Relaxed structures from a DFT study of these cases:
- tricarbonyl(trimethylenemethane)ruthenium adsorbed on a full inhibitor layer of (dimethylamino)dimethyl(octyl)silane (bound by SiMe2(nOct)(NMe2) → SiC12H28N* + ½ H2; 1.9 per nm²) on bare Ru(0001)
- the reaction Ru(tmm)(CO)3 → Ru(tmm)(CO)2* + CO* (Ru(tmm)(CO)3 = tricarbonyl(trimethylenemethane)ruthenium) at a full inhibitor layer of (dimethylamino)dimethyl(octyl)silane (bound by SiMe2(nOct)(NMe2) → SiC12H28N* + ½ H2; 1.9 per nm²) on bare Ru(0001)
- the reaction Ru(tmm)(CO)3 → Ru(tmm)(CO)3* (between the inhibitors; Ru(tmm)(CO)3 = tricarbonyl(trimethylenemethane)ruthenium) at a full inhibitor layer of (dimethylamino)dimethyl(octyl)silane (bound by SiMe2(nOct)(NMe2) → SiC12H28N* + ½ H2; 1.9 per nm²) on bare Ru(0001)
- the reaction Ru(tmm)(CO)3 → C7H5O3Ru* + H* (by C-H scission; Ru(tmm)(CO)3 = tricarbonyl(trimethylenemethane)ruthenium) at a full inhibitor layer of (dimethylamino)dimethyl(octyl)silane (bound by SiMe2(nOct)(NMe2) → SiC12H28N* + ½ H2; 1.9 per nm²) on bare Ru(0001)
- tricarbonyl(trimethylenemethane)ruthenium adsorbed on a full inhibitor layer of (dimethylamino)dimethyl(octyl)silane (bound by SiMe2(nOct)(NMe2) → SiC12H28N* + ½ H2; 1.9 per nm²), less one molecule per cell, on bare Ru(0001)
- the reaction Ru(tmm)(CO)3 → C7H5O3Ru* + H* (by C-H scission; Ru(tmm)(CO)3 = tricarbonyl(trimethylenemethane)ruthenium) at a full inhibitor layer of (dimethylamino)dimethyl(octyl)silane (bound by SiMe2(nOct)(NMe2) → SiC12H28N* + ½ H2; 1.9 per nm²), less one molecule per cell, on bare Ru(0001)
- the reaction Ru(tmm)(CO)3 → Ru(tmm)(CO)2* + CO* (Ru(tmm)(CO)3 = tricarbonyl(trimethylenemethane)ruthenium) at a full inhibitor layer of (dimethylamino)dimethyl(octyl)silane (bound by SiMe2(nOct)(NMe2) → SiC12H28N* + ½ H2; 1.9 per nm²), less one molecule per cell, on bare Ru(0001)
- the reaction Ru(tmm)(CO)3 → Ru(tmm)(CO)3* (between the inhibitors; Ru(tmm)(CO)3 = tricarbonyl(trimethylenemethane)ruthenium) at a full inhibitor layer of (dimethylamino)dimethyl(octyl)silane (bound by SiMe2(nOct)(NMe2) → SiC12H28N* + ½ H2; 1.9 per nm²), less one molecule per cell, on bare Ru(0001)

They can include metastable forms and reference structures, such as a clean host or a free molecule. Learned potentials proposed many of the starting structures, and made any amorphous part.

A slab (C31H62N2O3Ru101Si2), relaxed in r2SCAN+rVV10 with the first 50 atoms held:
201
Lattice="13.485 0 0 -6.7425 11.6784 0 0 0 30" pbc="T T F"
Ru 0 1.557 6
Ru 2.697 1.557 6
Ru 5.394 1.557 6
Ru 8.091 1.557 6
Ru 10.788 1.557 6
Ru -1.349 3.893 6
Ru 1.348 3.893 6
Ru 4.045 3.893 6
Ru 6.742 3.893 6
Ru 9.439 3.893 6
Ru -2.697 6.229 6
Ru 0 6.229 6
Ru 2.697 6.229 6
Ru 5.394 6.229 6
Ru 8.091 6.229 6
Ru -4.046 8.564 6
Ru -1.349 8.564 6
Ru 1.348 8.564 6
Ru 4.045 8.564 6
Ru 6.742 8.564 6
Ru -5.394 10.9 6
Ru -2.697 10.9 6
Ru 0 10.9 6
Ru 2.697 10.9 6
Ru 5.394 10.9 6
Ru 1.348 0.779 8.126
Ru 4.045 0.779 8.126
Ru 6.742 0.779 8.126
Ru 9.439 0.779 8.126
Ru 12.136 0.779 8.126
Ru 0 3.114 8.126
Ru 2.697 3.114 8.126
Ru 5.394 3.114 8.126
Ru 8.091 3.114 8.126
Ru 10.788 3.114 8.126
Ru -1.349 5.45 8.126
Ru 1.348 5.45 8.126
Ru 4.045 5.45 8.126
Ru 6.742 5.45 8.126
Ru 9.439 5.45 8.126
Ru -2.697 7.786 8.126
Ru 0 7.786 8.126
Ru 2.697 7.786 8.126
Ru 5.394 7.786 8.126
Ru 8.091 7.786 8.126
Ru -4.046 10.121 8.126
Ru -1.349 10.121 8.126
Ru 1.348 10.121 8.126
Ru 4.045 10.121 8.126
Ru 6.742 10.121 8.126
Ru -0.004 1.563 10.246
Ru 5.389 1.55 10.226
Ru 8.092 1.561 10.244
Ru 10.788 1.552 10.243
Ru 1.348 3.891 10.245
Ru 9.428 3.887 10.239
Ru -2.701 6.246 10.241
Ru 0.009 6.218 10.25
Ru 2.689 6.212 10.243
Ru 8.089 6.203 10.207
Ru -4.048 8.577 10.23
Ru -1.363 8.572 10.241
Ru 1.336 8.564 10.237
Ru 4.055 8.57 10.243
Ru 6.72 8.57 10.227
Ru 2.702 1.558 10.266
Ru -1.328 3.891 10.253
Ru 4.038 3.914 10.265
Ru 6.745 3.902 10.253
Ru 5.407 6.229 10.266
Ru -5.398 10.904 10.26
Ru -2.696 10.898 10.258
Ru -0.008 10.895 10.259
Ru 2.707 10.893 10.251
Ru 5.394 10.9 10.273
Ru 1.368 0.77 12.289
Ru 6.745 0.791 12.287
Ru 9.457 0.799 12.287
Ru 12.094 0.767 12.273
Ru 2.726 3.127 12.322
Ru 5.352 3.107 12.344
Ru 10.761 3.084 12.272
Ru -1.343 5.44 12.304
Ru 9.432 5.435 12.324
Ru 4.067 5.469 12.314
Ru 0.078 7.755 12.294
Ru 2.692 7.776 12.307
Ru 5.381 7.784 12.288
Ru 8.073 7.824 12.297
Ru 4.047 10.126 12.302
Ru 6.733 10.118 12.333
Ru -4.01 10.151 12.284
Ru 1.377 10.154 12.289
Ru 4.086 0.766 12.352
Ru -0.021 3.048 12.386
Ru 8.15 3.098 12.369
Ru 6.766 5.51 12.429
Ru -2.722 7.828 12.378
Ru -1.313 10.088 12.393
Ru 1.349 5.433 12.555
C 6.758 3.951 13.705
C -2.822 6.335 13.794
C 1.28 7.06 13.805
H 6.448 1.148 14.148
C 5.291 1.206 14.09
H 2.334 7.587 14.068
C 7.821 8.47 14.193
O -1.796 5.875 14.37
H 1.055 9.405 14.42
H 1.444 1.21 14.466
Ru 8.767 6.755 14.549
H -0.249 0.631 14.645
H 5.144 2.192 14.551
N -0.042 2.734 14.551
H 3.398 3.042 14.564
O 7.223 9.436 14.623
H 0.945 11.181 14.634
Si 1.122 4.182 14.651
N -0.919 10.132 14.683
H 11.454 2.091 14.839
H 4.681 5.459 14.801
H 0.886 7.065 14.823
C 0.463 1.417 14.934
O 6.625 3.794 14.897
H -1.79 3.853 14.909
H 3.025 5.995 14.943
C 0.531 10.22 14.948
H -0.881 8.043 14.997
H -4.113 10.686 15.009
H -2.468 8.783 15.136
C -1.363 2.893 15.18
H 3.567 9.838 15.204
C 2.735 3.42 15.362
C -1.415 8.92 15.358
Si -1.775 11.576 15.366
C 3.885 5.681 15.534
H 4.584 11.241 15.467
H 8.537 4.206 15.753
H 4.914 7.529 15.767
C -3.52 11.128 15.812
C 9.218 5.027 15.922
H 0.611 1.345 16.023
H 2.465 2.538 15.95
H 10.276 4.809 15.963
H 0.757 10.084 16.014
C 3.919 10.537 15.974
H 2.714 0.358 16.142
H 7.642 1.087 16.079
H -0.525 5.499 16.069
H 6.698 5.748 16.088
C 0.463 5.064 16.193
H -1.281 2.832 16.274
C 3.529 4.389 16.253
C 7.406 6.544 16.266
H 2.531 8.051 16.261
H 3.053 11.102 16.336
C 4.322 6.859 16.399
H -1.274 8.997 16.447
H 1.147 5.849 16.514
C -3.832 7.305 16.519
H 4.447 3.904 16.605
C 8.755 6.203 16.564
H -2.769 7.1 16.573
H 7.024 7.496 16.612
H 5.511 9.306 16.714
H -3.516 10.441 16.663
H 6.631 2.31 16.771
C 7.001 1.297 16.945
H -4.165 8.272 16.877
C 5.811 0.334 17.004
H 0.423 4.325 17.002
C 3.202 7.67 17.04
H 9.479 2.282 17.142
H 2.935 4.613 17.145
C 4.631 9.818 17.111
H 4.992 6.51 17.192
H -0.634 11.069 17.486
H 5.041 0.75 17.665
H 2.589 7.031 17.687
H 5.014 10.558 17.818
C 3.74 8.836 17.875
C 8.956 2.373 18.104
H 8.453 3.345 18.076
H 11.442 1.201 18.166
C 7.887 1.288 18.186
H 8.347 0.297 18.293
H 2.895 9.388 18.309
H 4.306 8.429 18.72
H 7.275 1.441 19.084
H 0.07 0.128 19.158
H 10.427 0.251 19.23
C 10.965 1.203 19.157
C 9.986 2.367 19.229
H 10.555 3.304 19.193
C 13.044 0.111 20.125
C 12.042 1.252 20.233
H -0.917 2.212 20.17
H 9.476 2.359 20.2
H 5.805 10.82 20.212
H 0.32 0.166 20.905
H 11.565 1.232 21.219

A slab (C31H62N2O3Ru101Si2), relaxed in r2SCAN+rVV10 with the first 50 atoms held:
201
Lattice="13.485 0 0 -6.7425 11.6784 0 0 0 30" pbc="T T F"
Ru 0 1.557 6
Ru 2.697 1.557 6
Ru 5.394 1.557 6
Ru 8.091 1.557 6
Ru 10.788 1.557 6
Ru -1.349 3.893 6
Ru 1.348 3.893 6
Ru 4.045 3.893 6
Ru 6.742 3.893 6
Ru 9.439 3.893 6
Ru -2.697 6.229 6
Ru 0 6.229 6
Ru 2.697 6.229 6
Ru 5.394 6.229 6
Ru 8.091 6.229 6
Ru -4.046 8.564 6
Ru -1.349 8.564 6
Ru 1.348 8.564 6
Ru 4.045 8.564 6
Ru 6.742 8.564 6
Ru -5.394 10.9 6
Ru -2.697 10.9 6
Ru 0 10.9 6
Ru 2.697 10.9 6
Ru 5.394 10.9 6
Ru 1.348 0.779 8.126
Ru 4.045 0.779 8.126
Ru 6.742 0.779 8.126
Ru 9.439 0.779 8.126
Ru 12.136 0.779 8.126
Ru 0 3.114 8.126
Ru 2.697 3.114 8.126
Ru 5.394 3.114 8.126
Ru 8.091 3.114 8.126
Ru 10.788 3.114 8.126
Ru -1.349 5.45 8.126
Ru 1.348 5.45 8.126
Ru 4.045 5.45 8.126
Ru 6.742 5.45 8.126
Ru 9.439 5.45 8.126
Ru -2.697 7.786 8.126
Ru 0 7.786 8.126
Ru 2.697 7.786 8.126
Ru 5.394 7.786 8.126
Ru 8.091 7.786 8.126
Ru -4.046 10.121 8.126
Ru -1.349 10.121 8.126
Ru 1.348 10.121 8.126
Ru 4.045 10.121 8.126
Ru 6.742 10.121 8.126
Ru 5.379 1.546 10.224
Ru -0.007 1.565 10.249
Ru 2.699 1.553 10.238
Ru 1.347 3.896 10.241
Ru 9.439 3.904 10.212
Ru 0.014 6.219 10.248
Ru 2.704 6.215 10.223
Ru -1.35 8.579 10.23
Ru 1.342 8.567 10.229
Ru 4.069 8.57 10.24
Ru 8.097 1.558 10.253
Ru 10.793 1.558 10.256
Ru -1.337 3.899 10.269
Ru 4.03 3.903 10.26
Ru 6.746 3.888 10.258
Ru -2.693 6.238 10.257
Ru 5.392 6.237 10.259
Ru 8.1 6.228 10.262
Ru -4.046 8.564 10.261
Ru 6.745 8.563 10.254
Ru -5.395 10.899 10.259
Ru -2.693 10.896 10.251
Ru -0.007 10.894 10.263
Ru 2.704 10.897 10.253
Ru 5.398 10.903 10.26
Ru 9.465 0.726 12.292
Ru 1.35 0.752 12.282
Ru 4.082 0.777 12.328
Ru 6.726 0.8 12.294
Ru 12.114 0.753 12.294
Ru 2.72 3.141 12.278
Ru 5.355 3.115 12.283
Ru 8.083 3.1 12.327
Ru 10.784 3.097 12.315
Ru 4.078 5.427 12.306
Ru -1.328 5.465 12.298
Ru 6.7 5.453 12.313
Ru 0.064 7.74 12.311
Ru -2.682 7.767 12.306
Ru 2.698 7.787 12.287
Ru 5.421 7.805 12.305
Ru 8.089 7.806 12.325
Ru -4.056 10.118 12.3
Ru 4.064 10.132 12.3
Ru 6.744 10.107 12.301
Ru 1.379 10.157 12.288
Ru 0.008 3.072 12.389
Ru 9.466 5.481 12.413
Ru -1.312 10.088 12.381
Ru 1.337 5.449 12.567
H 9.415 7.007 13.43
C 9.377 4.001 13.807
C 1.34 7.087 13.816
H 2.427 7.537 14.053
H 6.264 1.049 14.237
C 5.13 1.152 14.162
H 10.301 3.41 14.158
H 1.039 0.88 14.42
H 2.294 2.188 14.438
H 7.132 5.502 14.436
C 8.189 3.539 14.546
H 4.947 2.144 14.614
N 0.273 2.846 14.588
H 3.903 5.806 14.599
H 0.955 9.478 14.578
H -4.34 10.479 14.586
Si 0.827 4.606 14.729
N -1.092 10.044 14.686
C 1.323 1.875 14.844
H 0.944 7.214 14.824
H 5.479 7.522 14.834
C 7.151 4.498 14.9
H -0.953 7.954 14.852
H -2.603 8.566 14.877
H 0.693 11.197 14.926
H 12.246 1.425 14.965
H -1.536 5.526 15.121
C 0.317 10.192 15.12
H 6.192 4.092 15.194
C -1.586 8.758 15.221
H 5.361 10.131 15.175
C -0.901 2.397 15.348
H -1.715 3.108 15.254
Si -2.077 11.424 15.31
H 3.983 8.213 15.418
H 9.119 1.805 15.493
C -3.82 10.789 15.507
C 8.289 2.505 15.567
C -0.613 5.377 15.695
C 4.137 6.073 15.651
C 4.747 7.465 15.665
H 2.967 3.809 15.799
H 1.45 1.714 15.924
H 7.355 2.06 15.89
H 4.891 5.349 15.972
H -4.455 11.533 15.986
C 2.187 4.527 16.079
H -0.326 6.343 16.112
H 7.185 8.792 16.069
H 6.456 11.11 16.115
H -3.803 9.921 16.169
H 0.418 9.979 16.193
C 5.698 10.321 16.203
H -1.575 8.753 16.321
H -0.651 2.288 16.413
H 2.205 6.698 16.4
Ru 8.703 4.444 16.456
H -0.846 4.737 16.55
C 2.882 5.84 16.485
H 10.853 0.067 16.608
C 9.13 6.318 16.63
O -4.084 7.421 16.795
C 6.381 9.072 16.759
H 1.672 4.089 16.947
C 5.469 7.857 16.95
H 6.21 0.687 16.999
H 3.607 1.661 17.013
C 4.532 10.832 17.038
C 5.234 0.195 17.057
H 3.725 10.097 17.091
H 6.082 7.012 17.287
C 10.194 3.851 17.498
H 3.164 5.796 17.542
H 4.742 8.043 17.749
H 6.863 9.316 17.714
H -1.35 10.976 17.667
C 4.201 1.107 17.756
C 7.417 4.294 17.801
H 1.372 1.047 17.928
H 4.843 11.058 18.062
O 10.995 3.436 18.209
H -3.659 11.004 18.229
H 4.712 1.878 18.339
H 0.143 3.112 18.619
O 6.604 4.186 18.607
C 3.252 0.316 18.664
H 0.835 5.597 18.74
C 1.895 0.972 18.892
H 2.589 3.014 18.956
H 1.275 0.312 19.509
C 1.933 2.354 19.534
H 3.749 0.139 19.624
C 0.535 2.956 19.632
H 2.27 5.213 19.69
C 1.2 5.418 19.755
H -0.133 2.221 20.095
H 1.078 6.344 20.32
C 0.444 4.267 20.407
H 2.377 2.28 20.535
H -0.61 4.54 20.507
H 0.82 4.11 21.424

A slab (C31H62N2O3Ru101Si2), relaxed in r2SCAN+rVV10 with the first 50 atoms held:
201
Lattice="13.485 0 0 -6.7425 11.6784 0 0 0 30" pbc="T T F"
Ru 0 1.557 6
Ru 2.697 1.557 6
Ru 5.394 1.557 6
Ru 8.091 1.557 6
Ru 10.788 1.557 6
Ru -1.349 3.893 6
Ru 1.348 3.893 6
Ru 4.045 3.893 6
Ru 6.742 3.893 6
Ru 9.439 3.893 6
Ru -2.697 6.229 6
Ru 0 6.229 6
Ru 2.697 6.229 6
Ru 5.394 6.229 6
Ru 8.091 6.229 6
Ru -4.046 8.564 6
Ru -1.349 8.564 6
Ru 1.348 8.564 6
Ru 4.045 8.564 6
Ru 6.742 8.564 6
Ru -5.394 10.9 6
Ru -2.697 10.9 6
Ru 0 10.9 6
Ru 2.697 10.9 6
Ru 5.394 10.9 6
Ru 1.348 0.779 8.126
Ru 4.045 0.779 8.126
Ru 6.742 0.779 8.126
Ru 9.439 0.779 8.126
Ru 12.136 0.779 8.126
Ru 0 3.114 8.126
Ru 2.697 3.114 8.126
Ru 5.394 3.114 8.126
Ru 8.091 3.114 8.126
Ru 10.788 3.114 8.126
Ru -1.349 5.45 8.126
Ru 1.348 5.45 8.126
Ru 4.045 5.45 8.126
Ru 6.742 5.45 8.126
Ru 9.439 5.45 8.126
Ru -2.697 7.786 8.126
Ru 0 7.786 8.126
Ru 2.697 7.786 8.126
Ru 5.394 7.786 8.126
Ru 8.091 7.786 8.126
Ru -4.046 10.121 8.126
Ru -1.349 10.121 8.126
Ru 1.348 10.121 8.126
Ru 4.045 10.121 8.126
Ru 6.742 10.121 8.126
Ru 5.379 1.545 10.224
Ru -0.007 1.563 10.249
Ru 2.699 1.553 10.243
Ru 1.347 3.893 10.239
Ru 9.438 3.905 10.211
Ru 0.012 6.22 10.247
Ru 2.704 6.216 10.222
Ru -1.35 8.578 10.229
Ru 1.342 8.567 10.228
Ru 4.071 8.57 10.239
Ru 8.096 1.558 10.252
Ru 10.792 1.558 10.252
Ru -1.336 3.899 10.268
Ru 4.031 3.903 10.257
Ru 6.747 3.887 10.258
Ru -2.693 6.237 10.256
Ru 5.392 6.238 10.256
Ru 8.101 6.228 10.262
Ru -4.045 8.565 10.26
Ru 6.745 8.562 10.251
Ru -5.393 10.898 10.259
Ru -2.693 10.897 10.255
Ru -0.007 10.894 10.265
Ru 2.702 10.897 10.252
Ru 5.398 10.903 10.26
Ru 9.46 0.732 12.287
Ru 1.353 0.751 12.287
Ru 4.083 0.777 12.334
Ru 6.726 0.799 12.296
Ru 12.111 0.755 12.288
Ru 2.724 3.147 12.28
Ru 5.352 3.119 12.284
Ru 8.082 3.103 12.329
Ru 10.78 3.099 12.312
Ru 4.081 5.428 12.3
Ru -1.328 5.464 12.297
Ru 6.691 5.459 12.316
Ru 0.064 7.738 12.317
Ru -2.681 7.765 12.306
Ru 2.707 7.782 12.293
Ru 5.418 7.802 12.302
Ru 8.085 7.807 12.325
Ru -4.056 10.117 12.3
Ru 4.069 10.13 12.302
Ru 6.743 10.101 12.301
Ru 1.375 10.157 12.288
Ru 0.002 3.064 12.394
Ru 9.466 5.481 12.414
Ru -1.312 10.084 12.385
Ru 1.34 5.452 12.552
H 9.415 7.008 13.427
C 9.37 4.009 13.818
C 1.358 7.087 13.805
H 2.455 7.553 14.045
H 6.298 1.04 14.228
C 5.161 1.145 14.156
H 10.288 3.404 14.156
H 2.176 1.939 14.427
H 0.805 0.761 14.466
H 7.148 5.511 14.453
H 4.989 2.14 14.604
N 0.23 2.793 14.585
C 8.178 3.541 14.552
H 0.968 9.458 14.561
H -4.314 10.492 14.632
Si 0.903 4.511 14.696
N -1.073 10.035 14.696
H 0.997 7.183 14.829
C 1.188 1.732 14.857
C 7.164 4.516 14.931
H -0.938 7.942 14.884
H -2.587 8.563 14.91
H 3.97 10.898 14.923
H 0.72 11.181 14.909
H 12.078 1.519 14.981
H 3.602 5.951 15.048
C 0.342 10.178 15.11
C -1.567 8.753 15.246
H -1.719 3.245 15.262
H 6.203 4.139 15.257
H -1.343 5.556 15.314
Si -2.042 11.427 15.32
C -0.977 2.459 15.353
H 3.111 3.589 15.439
H 5.76 9.221 15.425
H 9.129 1.806 15.479
C -3.787 10.812 15.544
C 8.309 2.515 15.577
C 2.422 4.345 15.836
C -0.387 5.347 15.807
H 3.304 9.516 15.78
H 1.316 1.597 15.939
H 7.383 2.087 15.945
H 5.467 7.044 15.922
C 3.994 10.359 15.879
C 3.21 5.636 16.027
H -4.404 11.571 16.02
H -0.009 6.289 16.207
C 5.405 9.897 16.213
H -3.769 9.955 16.221
H 0.46 9.967 16.182
H 6.084 10.758 16.186
H -1.548 8.759 16.346
H -0.726 2.336 16.415
Ru 8.769 4.465 16.429
H 2.549 6.445 16.362
C 9.052 6.369 16.556
H 4.973 4.636 16.709
H -0.582 4.709 16.672
O -4.316 7.503 16.677
H 3.6 11.027 16.652
H 2.066 3.967 16.807
H 3.684 1.715 16.949
H 6.283 0.657 16.996
C 4.39 5.52 16.986
C 5.28 6.763 16.967
C 5.283 0.217 17.056
C 10.308 3.956 17.449
H 6.259 6.529 17.397
H 3.663 8.127 17.43
C 5.514 9.231 17.586
C 4.286 1.201 17.714
C 4.698 7.946 17.738
H -1.352 11.008 17.691
H 6.567 9.008 17.797
C 7.619 4.256 17.883
H 1.479 1.265 17.961
H 4.034 5.33 18.004
H 4.828 2 18.227
O 11.124 3.622 18.186
H 5.193 9.953 18.346
H -3.618 11.171 18.323
H 0.385 3.41 18.477
H 1.36 5.805 18.508
C 3.341 0.499 18.695
O 6.925 4.097 18.785
H 4.649 7.673 18.799
C 2.014 1.215 18.92
H 2.804 3.224 18.901
C 2.104 2.625 19.493
C 0.732 3.293 19.512
H 1.381 0.606 19.576
C 1.562 5.709 19.579
H 3.861 0.359 19.65
H 2.619 5.464 19.695
H 0.014 2.615 19.987
H 1.403 6.688 20.037
C 0.668 4.648 20.209
H -0.37 4.994 20.196
H 2.517 2.585 20.509
H 0.937 4.525 21.264

A slab (C24H56N2Ru100Si2), relaxed in r2SCAN+rVV10 with the first 50 atoms held:
184
Lattice="13.485 0 0 -6.7425 11.6784 0 0 0 27.5" pbc="T T F"
Ru 0 1.557 6
Ru 2.697 1.557 6
Ru 5.394 1.557 6
Ru 8.091 1.557 6
Ru 10.788 1.557 6
Ru -1.349 3.893 6
Ru 1.348 3.893 6
Ru 4.045 3.893 6
Ru 6.742 3.893 6
Ru 9.439 3.893 6
Ru -2.697 6.229 6
Ru 0 6.229 6
Ru 2.697 6.229 6
Ru 5.394 6.229 6
Ru 8.091 6.229 6
Ru -4.046 8.564 6
Ru -1.349 8.564 6
Ru 1.348 8.564 6
Ru 4.045 8.564 6
Ru 6.742 8.564 6
Ru -5.394 10.9 6
Ru -2.697 10.9 6
Ru 0 10.9 6
Ru 2.697 10.9 6
Ru 5.394 10.9 6
Ru 1.348 0.779 8.126
Ru 4.045 0.779 8.126
Ru 6.742 0.779 8.126
Ru 9.439 0.779 8.126
Ru 12.136 0.779 8.126
Ru 0 3.114 8.126
Ru 2.697 3.114 8.126
Ru 5.394 3.114 8.126
Ru 8.091 3.114 8.126
Ru 10.788 3.114 8.126
Ru -1.349 5.45 8.126
Ru 1.348 5.45 8.126
Ru 4.045 5.45 8.126
Ru 6.742 5.45 8.126
Ru 9.439 5.45 8.126
Ru -2.697 7.786 8.126
Ru 0 7.786 8.126
Ru 2.697 7.786 8.126
Ru 5.394 7.786 8.126
Ru 8.091 7.786 8.126
Ru -4.046 10.121 8.126
Ru -1.349 10.121 8.126
Ru 1.348 10.121 8.126
Ru 4.045 10.121 8.126
Ru 6.742 10.121 8.126
Ru 5.383 1.549 10.227
Ru 8.098 1.561 10.245
Ru 10.788 1.551 10.243
Ru 1.348 3.895 10.243
Ru 0 6.22 10.241
Ru 2.699 6.215 10.229
Ru -1.359 8.575 10.227
Ru 1.341 8.567 10.23
Ru 4.065 8.568 10.238
Ru -0.006 1.561 10.252
Ru 2.699 1.558 10.253
Ru -1.336 3.898 10.251
Ru 4.033 3.898 10.265
Ru 6.742 3.891 10.258
Ru 9.434 3.892 10.256
Ru -2.698 6.234 10.258
Ru 5.397 6.232 10.255
Ru 8.089 6.225 10.252
Ru -4.05 8.564 10.256
Ru 6.746 8.558 10.253
Ru -5.392 10.898 10.258
Ru -2.695 10.897 10.258
Ru -0.008 10.896 10.263
Ru 2.702 10.898 10.25
Ru 5.394 10.899 10.257
Ru 12.112 0.744 12.282
Ru 1.361 0.753 12.286
Ru 6.745 0.809 12.305
Ru 9.454 0.776 12.295
Ru 2.71 3.125 12.299
Ru 5.379 3.118 12.312
Ru 8.119 3.132 12.301
Ru 10.763 3.119 12.286
Ru 4.092 5.432 12.308
Ru 6.743 5.448 12.307
Ru -1.392 5.454 12.297
Ru 9.446 5.451 12.307
Ru 0.06 7.745 12.314
Ru -2.699 7.76 12.295
Ru 2.701 7.782 12.298
Ru 5.416 7.798 12.298
Ru 8.103 7.778 12.307
Ru -4.062 10.111 12.3
Ru 4.063 10.128 12.304
Ru 6.752 10.105 12.301
Ru 1.378 10.157 12.29
Ru 4.072 0.777 12.35
Ru -0.013 3.062 12.39
Ru -1.324 10.083 12.387
Ru 1.309 5.457 12.531
C 1.344 7.072 13.805
C 5.257 1.208 14.101
H 2.437 7.522 14.06
H 6.402 1.067 14.191
H 5.133 2.212 14.548
H 3.716 5.566 14.523
H 0.906 9.364 14.545
H 1.594 1.55 14.621
N -0.043 2.884 14.585
Si 0.957 4.438 14.659
N -1.092 10.068 14.692
H 11.512 2.064 14.802
H 0.947 7.166 14.814
H -4.304 10.787 14.778
H 0.002 0.792 14.86
H -1.92 3.838 14.85
H -1.086 7.972 14.899
H -2.694 8.697 14.94
H 0.768 11.106 14.859
H 3.11 3.163 14.971
C 0.61 1.676 15.09
H 6.239 8.874 15.071
C 0.336 10.131 15.087
C -1.398 2.929 15.158
H 5.733 6.654 15.15
H 4.283 10.459 15.199
C -1.659 8.826 15.263
Si -1.95 11.537 15.318
C 2.614 3.99 15.503
H 5.432 4.13 15.495
C 3.571 5.18 15.556
H -0.896 5.837 15.708
H 3.85 8.844 15.735
C -3.725 11.081 15.662
C 0.035 5.369 16.038
C 5.951 9.34 16.024
C 4.474 9.709 15.975
H 2.508 0.249 16.124
C 4.96 4.902 16.116
H 3.107 6.017 16.093
C 5.847 6.149 16.121
H 6.554 10.253 16.092
H 0.748 1.73 16.18
H 6.901 5.855 16.175
H 0.456 9.937 16.161
H -1.361 2.89 16.254
H -1.617 8.841 16.363
H -3.756 10.257 16.38
H 2.406 3.629 16.522
H 0.666 6.141 16.483
H 6.551 0.75 16.787
H -0.21 4.666 16.839
H 4.133 10.116 16.934
C 5.551 0.348 16.979
H 4.081 1.965 16.967
H 4.885 4.489 17.131
H 7.395 8.204 17.146
C 6.322 8.428 17.195
C 5.544 7.113 17.264
H 4.471 7.329 17.304
H -1.047 11.16 17.637
C 4.677 1.398 17.696
H 1.902 1.72 18.134
H 6.163 8.98 18.129
H 5.312 2.145 18.18
H 5.781 6.612 18.21
H 2.154 6.166 18.355
H -3.353 11.484 18.371
C 3.734 0.78 18.731
H 3.466 3.551 18.81
H 1.013 3.935 18.828
C 2.512 1.638 19.044
H 3.638 5.769 19.214
C 2.622 6.144 19.343
C 2.828 3.044 19.541
H 4.297 0.578 19.65
H 2.7 7.174 19.697
H 1.883 1.126 19.781
C 1.566 3.866 19.774
C 1.814 5.277 20.301
H 3.411 2.986 20.47
H 0.913 3.328 20.47
H 0.849 5.755 20.496
H 2.327 5.218 21.268
